Simulation summary

At the DFT (r2SCAN) level, the random-alloy phase of Ga$_{x}$In$_{1-x}$TaO$_{4}$ (x = 0.65) (P2/c) shows an average first-neighbour Ga–O interatomic distance of 2.01 Å and an average first-neighbour In–O interatomic distance of 2.14 Å. According to r2SCAN+rVV10, a random alloy of Sn0.758Zr0.242Se2 (P-3m1) has an average first-neighbour Sn–Se interatomic distance of 2.71 Å and an average first-neighbour Zr–Se interatomic distance of 2.71 Å. According to DFT (r2SCAN), a random alloy of Ba2Ir0.467Sn0.533O4 (I4/mmm) has an average first-neighbour Ir–O interatomic distance of 2.03 Å and an average first-neighbour Sn–O interatomic distance of 2.07 Å. According to r2SCAN+rVV10, the random-alloy phase of Hf(S$_{1-x}$Te$_{x}$)$_{2}$ (x = 0.2595) (P$\bar{3}$m1) has an average first-neighbour Hf–S interatomic distance of 2.55 Å and an average first-neighbour Hf–Te interatomic distance of 2.88 Å. According to DFT (r2SCAN), the random-alloy phase of Ag$_{1-x}$Rh$_{x}$ (x = 0.746) (Fm$\bar{3}$m) has a ⟨d$_{NN}$(Ag–Ag)⟩ of 2.74 Å, an average first-neighbour Ag–Rh interatomic distance of 2.78 Å and a ⟨d$_{NN}$(Rh–Rh)⟩ of 2.71 Å. At the r2SCAN+U level, the random-alloy phase of Sr$_{2}$Co$_{0.5}$Ca$_{0.5}$WO$_{6}$ (P$\bar{1}$) shows an average first-neighbour Co–O interatomic distance of 2.13 Å and an average first-neighbour Ca–O interatomic distance of 2.26 Å. According to r2SCAN+U, the random-alloy phase of GdV$_{x}$Al$_{1-x}$O$_{3}$ (x = 0.875) (Pnma) has an average first-neighbour V–O interatomic distance of 2.02 Å and an average first-neighbour Al–O interatomic distance of 1.94 Å. According to r2SCAN+U, the random-alloy phase of (V$_{x}$Ga$_{1-x}$)$_{2}$O$_{3}$ (x = 0.25) (R$\bar{3}$c) has an average first-neighbour V–O interatomic distance of 2.02 Å and an average first-neighbour Ga–O interatomic distance of 2.00 Å. At the DFT (r2SCAN) level, the random-alloy phase of Cu$_{2}$Cd$_{0.25}$Fe$_{0.75}$GeSe$_{4}$ (I$\bar{4}$2m) shows an average first-neighbour Cd–Se interatomic distance of 2.64 Å and an average first-neighbour Fe–Se interatomic distance of 2.45 Å. According to DFT (r2SCAN), a random alloy of Ba0.25Ca0.75WO4 (I41/a) has an average first-neighbour Ba–O interatomic distance of 2.68 Å and an average first-neighbour Ca–O interatomic distance of 2.49 Å. At the DFT (r2SCAN) level, the random-alloy phase of (Sc$_{x}$In$_{1-x}$)$_{2}$Si$_{2}$O$_{7}$ (x = 0.65) (C2/m) shows an average first-neighbour Sc–O interatomic distance of 2.13 Å and an average first-neighbour In–O interatomic distance of 2.17 Å. According to DFT (r2SCAN), the random-alloy phase of Al$_{3.75}$Ni$_{0.25}$C$_{3}$ (R$\bar{3}$m) has an average first-neighbour Al–C interatomic distance of 2.05 Å and an average first-neighbour Ni–C interatomic distance of 2.08 Å.